Computed values

According to SevenNet-l3i5 (machine-learned potential), tetragonal Al2W5Ti (#115) has a lowest zone-center optical phonon frequency (negative if imaginary) of 87.46 cm^-1. According to LDA, CuS2 (R-3m) has a lowest zone-center optical phonon frequency (negative if imaginary) of 140.2 cm^-1. At the PBEsol level, Ta2Cr (I4/mmm) shows a lowest zone-center optical phonon frequency (negative if imaginary) of 135.0 cm^-1. According to PET-OMat-S (machine-learned potential), rhombohedral GaRhW3V3 (#146) has a lowest zone-center optical phonon frequency (negative if imaginary) of 106.3 cm^-1. At the PBEsol level, trigonal TiScGeN (#164) shows a lowest zone-center optical phonon frequency (negative if imaginary) of 90.40 cm^-1. At the HSE06 level, TaPd3 (Pmmn) shows a lowest zone-center optical phonon frequency (negative if imaginary) of 92.35 cm^-1. According to WC, cubic CoTaSi (#216) has a lowest zone-center optical phonon frequency (negative if imaginary) of 276.1 cm^-1. At the PBEsol level, La4InSbSe2 (P2/m) shows a lowest zone-center optical phonon frequency (negative if imaginary) of 58.71 cm^-1. According to MACE-MPA-0 (machine-learned potential), trigonal Cu2Au3 (#164) has a lowest zone-center optical phonon frequency (negative if imaginary) of 62.27 cm^-1. According to PET-OMat-S (machine-learned potential), cubic Pt3Ta (#221) has a lowest zone-center optical phonon frequency (negative if imaginary) of 94.44 cm^-1. At the PBEsol level, half-Heusler BiNiY shows a lowest zone-center optical phonon frequency (negative if imaginary) of 152.5 cm^-1. At the LDA level, rhombohedral CuN2 (#166) (in the CuO2 lattice) shows a lowest zone-center optical phonon frequency (negative if imaginary) of 430.9 cm^-1. At the rVV10 level, triclinic Ge8H24N6NiO4 (#2) shows a lowest zone-center optical phonon frequency (negative if imaginary) of 32.54 cm^-1. According to PBEsol, cubic Ni7V (#225) has a lowest zone-center optical phonon frequency (negative if imaginary) of 113.0 cm^-1. According to PET-OMat-S (machine-learned potential), monoclinic Zn8Ag3 (#12) has a lowest zone-center optical phonon frequency (negative if imaginary) of 46.88 cm^-1. At the AM05 level, trigonal Ca2CN2H2 (#164) shows a lowest zone-center optical phonon frequency (negative if imaginary) of 98.90 cm^-1. At the PET-OMat-S+D3(BJ) (machine-learned potential) level, trigonal ordered Cd0.625Hg0.375S (#156) shows a lowest zone-center optical phonon frequency (negative if imaginary) of 15.88 cm^-1. At the PBEsol level, tetragonal Cu2Sc2GeSiSb2 (#115) shows a lowest zone-center optical phonon frequency (negative if imaginary) of 70.33 cm^-1. At the PET-MAD-S 1.6 (machine-learned potential) level, monoclinic ScNa2AsSe2S2 (#10) shows a lowest zone-center optical phonon frequency (negative if imaginary) of -122.1 cm^-1. At the PET-OMat-S (machine-learned potential) level, tetragonal Ga2V6C (#123) shows a lowest zone-center optical phonon frequency (negative if imaginary) of 158.1 cm^-1. According to r2SCAN, Ca3Ta2O3Te4 (P63) has a lowest zone-center optical phonon frequency (negative if imaginary) of -121.0 cm^-1. At the HSE06 level, PdInSn4 (P4/mmm) shows a lowest zone-center optical phonon frequency (negative if imaginary) of 41.22 cm^-1. At the MACE-MPA-0 (machine-learned potential) level, U3Si2Ge2 (I4/mmm) shows a lowest zone-center optical phonon frequency (negative if imaginary) of 32.50 cm^-1. At the LDA level, trigonal AlGaPSb (#156) (+3.38% shear deformation between [0001] and [11-20]) shows a lowest zone-center optical phonon frequency (negative if imaginary) of 54.20 cm^-1.